Calculated properties

We ran AMSET without the carriers' screening of phonons (r2SCAN's bands fitted to HSE06's, with spin-orbit coupling) on Na6LaSb3 in Immm, No. 71 and found that its μe (AMSET, 900 K) is 9 cm2/V·s, its (S²σ)_max (n-type, T = 900 K, AMSET) is 5.2 μW/(cm K²), its AMSET thermopower at n = 10¹⁹ cm⁻³ and T = 900 K is -340 μV K⁻¹, its ZT at optimal n-type doping (T = 900 K, assumed κL) is 0.30, its AMSET electron mobility along the second-best axis at 900 K is 9 cm2/V·s and its electron POP scattering rate at 900 K (undoped crystal) is 421.6 per ps.
We ran AMSET without the carriers' screening of phonons (r2SCAN's bands fitted to HSE06's, with spin-orbit coupling) on AgAu2NbTe4 in P-42m, No. 111 (temperature: 900, bands: hse06, carriers: electrons, doping: 19) and found that its μe (AMSET, 900 K) is 5 cm2/V·s, its AMSET electron mobility along the second-best axis at 900 K is 4 cm2/V·s, its polar optical phonon (POP) fraction of intrinsic electron scattering at 900 K is 78 %, its electron POP scattering rate at 900 K (undoped crystal) is 101.0 per ps, its AMSET carrier mobility at an n-type doping level of 10¹⁹ cm⁻³ and T = 900 K is 4 cm2/V·s and its electron conductivity σn at 900 K (10¹⁹ electrons/cm³, AMSET) is 6 S/cm.